Formula & Space group & Method & Density of states N(E) averaged over approximately E_F ± 0.4 eV [states/eV per atom] \\
\hline
La4PdAg3 & Pmm2 & optB88-vdW & 0.990 \\